First-principles data

Calculations on RbKSe (Pnma) with MACE-MPA-0 (machine-learned potential) yield a Hill-averaged shear modulus GH of 8.16 GPa, a Young's modulus (Voigt–Reuss–Hill average) of 20.87 GPa, an ω_max(Γ) of the simulation cell of 140.5 cm-1, a Poisson's ratio (Voigt–Reuss–Hill average) of 0.279, a longitudinal wave speed cL in a polycrystal of 2.950 km/s and an aggregate shear-wave velocity VS of 1.633 km/s. Calculations on MoV2C2 (R-3m) with PET-MAD-S 1.6 (machine-learned potential) yield a Hill-averaged shear modulus GH of 159.4 GPa, a Young's modulus (Voigt–Reuss–Hill average) of 392.9 GPa, a second-order elastic constant C11 of 490.4 GPa, a second-order elastic constant C12 of 100.4 GPa, a second-order elastic constant C13 of 133.3 GPa and a second-order elastic constant C33 of 487.7 GPa. With SevenNet-l3i5 (machine-learned potential), we obtain for Mg2NiN2 (Fmmm) a Hill-averaged shear modulus GH of 44.71 GPa, a Young's modulus (Voigt–Reuss–Hill average) of 117.0 GPa, an ω_max(Γ) of the simulation cell of 706.2 cm-1, a Poisson's ratio (Voigt–Reuss–Hill average) of 0.308, a longitudinal wave speed cL in a polycrystal of 6.453 km/s and an aggregate shear-wave velocity VS of 3.398 km/s. With DFT (PBEsol), we obtain for LiTaNb2O8 (Cm) a Hill-averaged shear modulus GH of 48.83 GPa, a Young's modulus (Voigt–Reuss–Hill average) of 129.4 GPa, an ω_max(Γ) of the simulation cell of 951.9 cm-1, an energy of mixing ΔE_mix (reference states: LiNb3O8 and LiTa3O8, both in space group Cm) of 7.966 meV atom⁻¹, a Poisson's ratio (Voigt–Reuss–Hill average) of 0.326 and a longitudinal wave speed cL in a polycrystal of 6.006 km/s. Calculations on InPO4 (I-4) with r2SCAN meta-GGA yield a Hill-averaged shear modulus GH of 7.53 GPa, a Young's modulus (Voigt–Reuss–Hill average) of 19.73 GPa, a second-order elastic constant C11 of 34.68 GPa, a second-order elastic constant C12 of 0.79 GPa and a second-order elastic constant C13 of 15.32 GPa. Calculations on TiCuAl (P4/nmm) with MACE-MPA-0 (machine-learned potential) yield a Hill-averaged shear modulus GH of 59.92 GPa, a Young's modulus (Voigt–Reuss–Hill average) of 155.9 GPa, a second-order elastic constant C11 of 181.4 GPa, a second-order elastic constant C12 of 79.50 GPa, a second-order elastic constant C13 of 118.0 GPa and a second-order elastic constant C33 of 193.1 GPa. Calculations on Y2PtAg (Amm2) with PET-OMat-S (machine-learned potential) yield a Hill-averaged shear modulus GH of 24.03 GPa, a Young's modulus (Voigt–Reuss–Hill average) of 65.68 GPa, a Poisson's ratio (Voigt–Reuss–Hill average) of 0.367, a longitudinal wave speed cL in a polycrystal of 3.668 km/s, an aggregate shear-wave velocity VS of 1.682 km/s and a Debye characteristic temperature from elastic data of 197.0 K. Calculations on Ag2B2TeS2Se (C2) with PET-OMat-S (machine-learned potential) yield a Hill-averaged shear modulus GH of 27.72 GPa, a Young's modulus (Voigt–Reuss–Hill average) of 73.29 GPa, an ω_max(Γ) of the simulation cell of 660.4 cm-1, a Poisson's ratio (Voigt–Reuss–Hill average) of 0.322, a longitudinal wave speed cL in a polycrystal of 4.329 km/s and an aggregate shear-wave velocity VS of 2.219 km/s. With DFT (PBEsol), we obtain for SrMg2TeO6 (R-3) a Hill-averaged shear modulus GH of 71.00 GPa, a Young's modulus (Voigt–Reuss–Hill average) of 179.3 GPa, a second-order elastic constant C11 of 228.5 GPa, a second-order elastic constant C12 of 79.55 GPa and a second-order elastic constant C13 of 66.68 GPa. Calculations on ZrMoS4 (Pm) with GFN1-xTB (tight binding) (remark: doubtful: it relaxed to a cell whose proportions differ from the given one's by over 8%) yield a Hill-averaged shear modulus GH of 19.04 GPa, a Young's modulus (Voigt–Reuss–Hill average) of 50.78 GPa and a Poisson's ratio (Voigt–Reuss–Hill average) of 0.334. With optPBE-vdW, we obtain for AgIn2PSe2 (I-4m2) a Hill-averaged shear modulus GH of 15.35 GPa, a Young's modulus (Voigt–Reuss–Hill average) of 41.58 GPa, a second-order elastic constant C11 of 75.79 GPa, a second-order elastic constant C12 of 26.11 GPa, a second-order elastic constant C13 of 40.39 GPa and a second-order elastic constant C33 of 62.89 GPa. Calculations on Nb2SbAu9 (P-3m1) with DFT (PBEsol) yield a Hill-averaged shear modulus GH of 7.88 GPa, a Young's modulus (Voigt–Reuss–Hill average) of 23.25 GPa, a second-order elastic constant C11 of 171.4 GPa, a second-order elastic constant C12 of 145.5 GPa, a second-order elastic constant C13 of 148.1 GPa and a second-order elastic constant C33 of 183.0 GPa.